Simulation summary

Crystal  System  Method  Remark  Result
aqueous cleavage of the Hf-O bond of Hf(OH)3-OAl(OH)2(H2O) (a cluster model of doped or mixed HfO2) by H3PO4  3 extra explicit H2O, [etchant] = 1 M, incoming ligand coordinates to the metal first  ωB97M-V/C-PCM//B3LYP-D4  this method missed its lab check; includes the metal's uptake of water; the metal may hold too few waters; forms with a further bridge, which can be much lower, were left out  Gibbs energy of the reactant complex relative to the separated reactants (25 °C) -17.7 kJ/mol; Gibbs energy of the first intermediate relative to the separated reactants (with the bond whole and a new group other than water on the metal, 25 °C) -79.1 kJ/mol; Gibbs energy of the second transition state relative to the separated reactants (H transfer, 25 °C) -51.7 kJ/mol; Gibbs energy of the second intermediate relative to the separated reactants (with the bond whole and a new group other than water on the metal, 25 °C) -157.5 kJ/mol; Gibbs energy of the third transition state relative to the separated reactants (Hf-O breaks, 25 °C) -65.5 kJ/mol; Gibbs energy of the product complex relative to the separated reactants (25 °C) -65.0 kJ/mol
aqueous etch step in which H2O cleaves the Ge-Ge bond of Ge(GeH₃)(SiH₃)(OH)-GeH₃ (cluster model of SiGe)  in neat water with 3 additional explicit waters, direct route without adduct formation  PBE0-D3(BJ)/SMD//B3LYP-D4  this method missed its lab check  Gibbs energy of the reactant complex relative to the separated reactants (25 °C) 11.1 kJ/mol; Gibbs energy of the transition state relative to the separated reactants (Ge-O forms, Ge-Ge breaks and H transfer, 25 °C) 143.1 kJ/mol; Gibbs energy of the product complex relative to the separated reactants (25 °C) 27.5 kJ/mol
aqueous-phase Si–C scission by HF in the Si(OH)₃-C(SiH₃)₃ cluster model of SiC or SiCO  associative attack at 1 molar etchant, with 3 more water molecules included explicitly  ωB97M-V/C-PCM//B3LYP-D4  this method missed its lab check  Gibbs energy of the reactant complex relative to the separated reactants (25 °C) 17.3 kJ/mol; Gibbs energy of the first transition state relative to the separated reactants (Si-F forms, 25 °C) 83.4 kJ/mol; Gibbs energy of the first intermediate relative to the separated reactants (adduct, 25 °C) 45.7 kJ/mol; Gibbs energy of the second intermediate relative to the separated reactants (with the bond broken and a new group on the center, 25 °C) 112.0 kJ/mol; Gibbs energy of the third transition state relative to the separated reactants (3 H transfers, 25 °C) 123.0 kJ/mol; Gibbs energy of the product complex relative to the separated reactants (25 °C) -69.8 kJ/mol
H₂O₂-mediated oxidation of the SiGe model compound Si(GeH₃)₃–H at the Si–H bond in water  3 extra explicit H2O, [etchant] = 1 M, multistep oxidation pathway  LC-ωPBE-D3(BJ)/SMD//B3LYP-D4  this method missed its lab check  Gibbs energy of the reactant complex relative to the separated reactants (25 °C) 25.2 kJ/mol; Gibbs energy of the intermediate relative to the separated reactants (adduct, 25 °C) 112.5 kJ/mol; Gibbs energy of the second transition state relative to the separated reactants (H-O forms, Si-H breaks and O-O breaks, 25 °C) 167.3 kJ/mol; Gibbs energy of the product complex relative to the separated reactants (25 °C) -386.1 kJ/mol
Si–O bond scission in aqueous Si(OH)₃-OSiH₃, a molecular model of SiO₂, by H2O with the aid of H₃PO₄  associative attack at 1 molar etchant, with 3 more water molecules included explicitly  PBE0-D3(BJ)/SMD//B3LYP-D4  this method missed its lab check  Gibbs energy of the reactant complex relative to the separated reactants (25 °C) 6.2 kJ/mol; Gibbs energy of the first transition state relative to the separated reactants (Si-O forms, 25 °C) 63.1 kJ/mol; Gibbs energy of the first intermediate relative to the separated reactants (adduct, 25 °C) 61.7 kJ/mol; Gibbs energy of the second transition state relative to the separated reactants (H transfer, 25 °C) 68.8 kJ/mol; Gibbs energy of the second intermediate relative to the separated reactants (adduct, 25 °C) 67.9 kJ/mol; Gibbs energy of the third intermediate relative to the separated reactants (adduct, 25 °C) 79.4 kJ/mol
the aqueous cleavage of the Ti-O bond of Ti(OH)3-OSi(OH)3 (a cluster model of a silicate of Ti) by acid hydrolysis with H3O⁺  3 further explicit waters, etchant at 1 mol/L, hydrolysis  PBE0-D3(BJ)/SMD//B3LYP-D4  this method missed its lab check; includes the metal's uptake of water; the metal may hold too few waters; forms with a further bridge, which can be much lower, were left out  Gibbs energy of the reactant complex relative to the separated reactants (25 °C) 1.6 kJ/mol; Gibbs energy of the transition state relative to the separated reactants (Ti-O breaks, 25 °C) 39.4 kJ/mol; Gibbs energy of the product complex relative to the separated reactants (25 °C) 29.1 kJ/mol
the aqueous cleavage of the Si-N bond of Si(NHSiH3)3-NH2 (a cluster model of silicon nitride) by water (helped by H2SO4)  3 further explicit waters, etchant at 1 mol/L, its parts already together, associative path  ωB97M-V/C-PCM//B3LYP-D4  this method missed its lab check  Gibbs energy of the reactant complex relative to the separated reactants (25 °C) -32.1 kJ/mol; Gibbs energy of the first transition state relative to the separated reactants (Si-O forms, 25 °C) 8.7 kJ/mol; Gibbs energy of the first intermediate relative to the separated reactants (adduct, 25 °C) -2.1 kJ/mol; Gibbs energy of the second transition state relative to the separated reactants (H transfer, 25 °C) 7.8 kJ/mol; Gibbs energy of the second intermediate relative to the separated reactants (adduct, 25 °C) 3.3 kJ/mol; Gibbs energy of the third intermediate relative to the separated reactants (adduct, 25 °C) -47.9 kJ/mol
reaction of HCl with Ga(OH)₂(H₂O)–SbH₂ (model compound for GaSb) that cleaves the Ga–Sb linkage in aqueous solution  1 M pre-complexed etchant, +3 explicit H2O, new metal-ligand bond forms first  r2SCAN-D4/SMD//B3LYP-D4  this method missed its lab check; includes the metal's uptake of water; the metal may hold too few waters  Gibbs energy of the reactant complex relative to the separated reactants (25 °C) -32.5 kJ/mol; Gibbs energy of the first transition state relative to the separated reactants (Ga-Cl forms, 25 °C) -11.6 kJ/mol; Gibbs energy of the first intermediate relative to the separated reactants (with the bond whole and a new group other than water on the metal, 25 °C) -51.4 kJ/mol; Gibbs energy of the second transition state relative to the separated reactants (2 H transfers, 25 °C) 39.4 kJ/mol; Gibbs energy of the second intermediate relative to the separated reactants (with the bond whole and a new group other than water on the metal, 25 °C) 17.7 kJ/mol; Gibbs energy of the third transition state relative to the separated reactants (Ga-O forms and Ga-Sb breaks, 25 °C) 24.7 kJ/mol